| Formula | Space group | System | Method | Result | lab value |
|---|---|---|---|---|---|
| MoSe2 | - | 2D form, +1% biaxial strain in its plane | DFT-PBEsol | E_strained − E_unstrained 2.423 meV atom⁻¹; average in-plane stress σ_2D (+ tensile, − compressive) 1.387 N/m | - |
| WSiC2 | P3m1 | at 16 GPa | DFT-PBEsol | theoretical band gap 0.00 eV | - |
| NbMoN2 | P-6m2 | at 5 GPa | DFT-r2SCAN | density of states within about 0.2 eV of the Fermi energy 0.377 states/eV per atom | - |
| NaNbO3 | R3c | - | DFT-PBEsol | theoretical band gap 2.67 eV | NaNbO3 (Pbcm): band gap 3.28 eV (approximate) |